In₃S₄ [I-43m, cubic] by DFT (r2SCAN) -> shear modulus 28 GPa, Young's modulus 71 GPa
NbMn [Pm-3m, cubic] by DFT (r2SCAN) -> shear modulus 106 GPa, Young's modulus 277 GPa
Li4Ni3Sn5O16 [P1] by r²SCAN+U -> shear modulus 70 GPa, Young's modulus 180 GPa
Pb₂CdTeO₆ [C2/c, monoclinic] by r²SCAN+rVV10 -> shear modulus 40 GPa, Young's modulus 109 GPa
Dy2Rh2In [Immm] by DFT (r2SCAN) -> shear modulus 33 GPa, Young's modulus 91 GPa
CsGaP [Immm, orthorhombic] by DFT (r2SCAN) -> shear modulus 13 GPa, Young's modulus 33 GPa
Rb₄CuSi₂O₇ [P-1, triclinic] by DFT (r2SCAN) -> shear modulus 17 GPa, Young's modulus 44 GPa
CaAgGe [C2/m, monoclinic] by DFT (r2SCAN) -> shear modulus 32 GPa, Young's modulus 83 GPa
Ho₂NiIn [P4/mmm, tetragonal] by DFT (r2SCAN) -> shear modulus 34 GPa, Young's modulus 89 GPa
Heusler ScPt₂In by DFT (r2SCAN) -> shear modulus 29 GPa, Young's modulus 83 GPa
pentanickel tetraphosphide (Ni₅P₄) [P6₃mc, hexagonal] by DFT (r2SCAN) -> shear modulus 86 GPa, Young's modulus 224 GPa
Ca2Cu2Sn3 [Cmcm] by r²SCAN+rVV10 -> shear modulus 39 GPa, Young's modulus 97 GPa
B6O [R-3m] by r²SCAN+rVV10 -> shear modulus 219 GPa, Young's modulus 503 GPa; vs experiment: shear modulus 203 GPa (ceramic, 298 K, with <1% boron, extrapolated to zero porosity), Young's modulus 470 GPa (ceramic, 298 K, with <1% boron, extrapolated to zero porosity)
Ba₃Al₂Si₂ [Immm, orthorhombic] by DFT (r2SCAN) -> shear modulus 23 GPa, Young's modulus 57 GPa
Ba₃Au₃Zn [C2/m, monoclinic] by r²SCAN+rVV10 -> shear modulus 13 GPa, Young's modulus 36 GPa
SrPd₂Tl₂ [Pnma, orthorhombic] by DFT (r2SCAN) -> shear modulus 12 GPa, Young's modulus 33 GPa
RbGd2CuSe4 [Cmcm] by DFT (r2SCAN) -> shear modulus 27 GPa, Young's modulus 68 GPa
Sr₆Si₂O [P2₁/c, monoclinic] by DFT (r2SCAN) -> shear modulus 20 GPa, Young's modulus 49 GPa
Nb₄O₅ [Cmmm, orthorhombic] by DFT (r2SCAN) -> shear modulus 116 GPa, Young's modulus 297 GPa
Mg14GaAl [P-6m2] by DFT (r2SCAN) -> shear modulus 22 GPa, Young's modulus 56 GPa
Sc₃Se₄ [Cmmm, orthorhombic] by r²SCAN+rVV10 -> shear modulus 47 GPa, Young's modulus 116 GPa
Er₄Sb₃Se [R-3m, rhombohedral] by r²SCAN+rVV10 -> shear modulus 47 GPa, Young's modulus 116 GPa
LiMg₆GaO₈ [P4/mmm, tetragonal] by DFT (r2SCAN) -> shear modulus 124 GPa, Young's modulus 297 GPa
Lu2HgO4 [Fd-3m] by DFT (r2SCAN) -> shear modulus 48 GPa, Young's modulus 129 GPa
Ca₅MnO₆ [C2/m, monoclinic] by r²SCAN+U -> shear modulus 78 GPa, Young's modulus 192 GPa
Ti₃V₃C [Fd-3m, cubic] by DFT (r2SCAN) -> shear modulus 51 GPa, Young's modulus 138 GPa
Ta₂Ru₃Cd [P4/mmm, tetragonal] by DFT (r2SCAN) -> shear modulus 101 GPa, Young's modulus 261 GPa
Co16GeSi15 [Fm-3m] by DFT (r2SCAN) -> shear modulus 91 GPa, Young's modulus 239 GPa
K₂ZnS₂ [Ibam, orthorhombic] by DFT (r2SCAN) -> shear modulus 13 GPa, Young's modulus 34 GPa
Au2InGaO4 [P-3m1] by DFT (r2SCAN) -> shear modulus 43 GPa, Young's modulus 118 GPa
ScMoN₂ [R-3m, rhombohedral] by DFT (r2SCAN) -> shear modulus 170 GPa, Young's modulus 416 GPa
ThFeIr₂ [P4/mmm, tetragonal] by DFT (r2SCAN) -> shear modulus 58 GPa, Young's modulus 157 GPa